Simulation summary

crystal & space group & theory & volume [Å³ per atom] \\
\hline
Co$_{3}$SiH & I4/mcm & r2SCAN & 9 \\
CaNiAl2 & Cmcm & r2SCAN & 19 \\
LaPtBe$_{4}$ & P-6m2 & r2SCAN & 14 \\
KLi(NO3)2 & R-3 & r2SCAN & 13 \\